V3IrN in Cmcm; r2SCAN; vanadium 3d occupation number per atom: 3.8; centroid of the occupied V 3d PDOS (E_F = 0): -2.39 eV; iridium 5d occupation number per atom: 7.9; centroid of the occupied Ir 5d PDOS (E_F = 0): -3.72 eV; nitrogen 2p occupation number per atom: 4.1; centroid of the occupied N 2p PDOS (E_F = 0): -6.43 eV
FeO7SbSr3 in I4mm; r2SCAN+U; oxygen 2p occupation number per atom: 5.2; VBM-referenced center of mass of the occupied O 2p partial DOS: -3.02 eV
Au4BiGeSn2 in I4/mmm; r2SCAN; gold 5d occupation number per atom: 9.6; centroid of the occupied Au 5d PDOS (E_F = 0): -4.84 eV; tin 5s occupation number per atom: 1.7; centroid of the occupied Sn 5s PDOS (E_F = 0): -7.02 eV; tin 5p occupation number per atom: 2.5; centroid of the occupied Sn 5p PDOS (E_F = 0): -3.46 eV
EuNiAl4Si2 in P4/mmm; r2SCAN; europium 5d occupation number per atom: 1.9; centroid of the occupied Eu 5d PDOS (E_F = 0): -4.02 eV; europium 4f occupation number per atom: 6.8; centroid of the occupied Eu 4f PDOS (E_F = 0): -0.74 eV; nickel 3d occupation number per atom: 8.9; centroid of the occupied Ni 3d PDOS (E_F = 0): -2.98 eV
TlInPaBr6 (thallium indium protactinium bromide) in P-31c; r2SCAN+rVV10; thallium 6s occupation number per atom: 2.0; VBM-referenced center of mass of the occupied Tl 6s partial DOS: -5.15 eV; thallium 6p occupation number per atom: 0.7; indium 5s occupation number per atom: 2.0; VBM-referenced center of mass of the occupied In 5s partial DOS: -3.17 eV; indium 5p occupation number per atom: 0.8
La3Co3Sb (lanthanum cobalt antimonide) in P21/m; r2SCAN; lanthanum 5d occupation number per atom: 2.3; centroid of the occupied La 5d PDOS (E_F = 0): -1.77 eV; lanthanum 4f occupation number per atom: 0.2; centroid of the occupied La 4f PDOS (E_F = 0): -1.34 eV; cobalt 3d occupation number per atom: 7.7; centroid of the occupied Co 3d PDOS (E_F = 0): -2.44 eV
CsLiOsH6 (cesium lithium osmium hydride) in Cm; r2SCAN; cesium 5p occupation number per atom: 6.0; VBM-referenced center of mass of the occupied Cs 5p partial DOS: -9.00 eV; osmium 5d occupation number per atom: 7.2; VBM-referenced center of mass of the occupied Os 5d partial DOS: -2.30 eV; hydrogen 1s occupation number per atom: 1.2; VBM-referenced center of mass of the occupied H 1s partial DOS: -3.94 eV
K2Cu2HfTe4 (potassium copper hafnium telluride) in C222; r2SCAN+rVV10; potassium 3p occupation number per atom: 6.0; VBM-referenced center of mass of the occupied K 3p partial DOS: -14.57 eV; copper 3d occupation number per atom: 9.8; VBM-referenced center of mass of the occupied Cu 3d partial DOS: -2.25 eV; hafnium 5d occupation number per atom: 3.1; tellurium 5s occupation number per atom: 1.8
C6H16N6O10Zn in C2/c; r2SCAN+rVV10; nitrogen 2p occupation number per atom: 4.2; VBM-referenced center of mass of the occupied N 2p partial DOS: -4.86 eV; hydrogen 1s occupation number per atom: 0.5; VBM-referenced center of mass of the occupied H 1s partial DOS: -7.29 eV
RbPbInCl6 (rubidium lead indium chloride) in P-31c; r2SCAN+rVV10; rubidium 4p occupation number per atom: 6.0; VBM-referenced center of mass of the occupied Rb 4p partial DOS: -8.69 eV; lead 6s occupation number per atom: 2.0; VBM-referenced center of mass of the occupied Pb 6s partial DOS: -5.54 eV; lead 6p occupation number per atom: 1.2; indium 5s occupation number per atom: 0.8
C14 Laves phase Na2Ba in P63/mmc; r2SCAN; barium 5p occupation number per atom: 6.0; centroid of the occupied Ba 5p PDOS (E_F = 0): -15.09 eV
ScHfIrGa intermetallic in P4mm; r2SCAN; gallium 4s occupation number per atom: 1.2; centroid of the occupied Ga 4s PDOS (E_F = 0): -7.18 eV; gallium 4p occupation number per atom: 2.4; centroid of the occupied Ga 4p PDOS (E_F = 0): -3.20 eV
YPt7P2 (yttrium platinum phosphide) in I4/mmm; r2SCAN; yttrium 4d occupation number per atom: 2.2; centroid of the occupied Y 4d PDOS (E_F = 0): -3.86 eV; platinum 5d occupation number per atom: 8.9; centroid of the occupied Pt 5d PDOS (E_F = 0): -3.99 eV; phosphorus 3p occupation number per atom: 3.5; centroid of the occupied P 3p PDOS (E_F = 0): -6.71 eV
SrMg2Ga2N4 in Cm; r2SCAN; gallium 4s occupation number per atom: 0.8; VBM-referenced center of mass of the occupied Ga 4s partial DOS: -7.70 eV; gallium 4p occupation number per atom: 1.0; VBM-referenced center of mass of the occupied Ga 4p partial DOS: -3.05 eV; nitrogen 2p occupation number per atom: 4.6; VBM-referenced center of mass of the occupied N 2p partial DOS: -1.86 eV
CoFeRh2Ta2Zn2 in P-4m2; r2SCAN; rhodium 4d occupation number per atom: 8.4; centroid of the occupied Rh 4d PDOS (E_F = 0): -3.36 eV; zinc 3d occupation number per atom: 9.9; centroid of the occupied Zn 3d PDOS (E_F = 0): -7.22 eV
MnNi12Cu3 intermetallic in P4/mmm; r2SCAN; manganese 3d occupation number per atom: 5.7; centroid of the occupied Mn 3d PDOS (E_F = 0): -2.62 eV; nickel 3d occupation number per atom: 8.8; centroid of the occupied Ni 3d PDOS (E_F = 0): -2.01 eV; copper 3d occupation number per atom: 9.7; centroid of the occupied Cu 3d PDOS (E_F = 0): -3.09 eV